Simulation summary

DFT-PBEsol run on Cu3Ni3Sn2 (Fmmm), +3% isotropic strain within the (100) plane (remark: without LO-TO splitting) finished: highest-frequency Γ mode without LO–TO splitting = 249 1/cm
r²SCAN+SOC run on Ti3TaAl2N2 (P3m1) finished: heat of formation = -1.17 eV atom⁻¹
hybrid DFT (HSE06) run on Zn4S2SeTe (I-4) finished: calculated minimum direct energy gap = 2.557 eV
DFT-PBEsol run on TiSiTa2C4 (P2/m) (remark: without LO-TO splitting) finished: highest-frequency Γ mode without LO–TO splitting = 772 1/cm
r²SCAN+SOC run on Pb3HgS2Se2 (R3m) finished: heat of formation = -0.44 eV atom⁻¹
DFT (LDA) run on La3As2Se (Immm), on the lattice of La3As2S finished: electronic density of states near the Fermi level (within about 0.2 eV) = 0.315 states/eV per atom
hybrid DFT (HSE06) run on Cs5AgCl4 (I4/mmm), +0.8% [001] uniaxial strain finished: average volume per atom = 46.4 Å³ per atom
DFT (r2SCAN) run on HgBiSb (P3m1) finished: calculated band gap = 0.00 eV
BEEF-vdW run on BaTiMnAs2O (Pmmm) (remark: doubtful: it includes the strain energy of another functional's geometry) finished: heat of formation = -1.30 eV atom⁻¹
DFT (LDA) run on LaC (I4/mmm) finished: electronic density of states near the Fermi level (within about 0.4 eV) = 0.611 states/eV per atom
DFT (r2SCAN) run on LiAu2SbS4 (I-4), constrained to the LiAg2SbS4 lattice finished: calculated band gap = 0.16 eV
MACE-MPA-0 (machine-learned potential) run on TaRhNiLi (I-4m2), constrained to the TaRhNiCu lattice (remark: without LO-TO splitting) finished: highest-frequency Γ mode without LO–TO splitting = 485 1/cm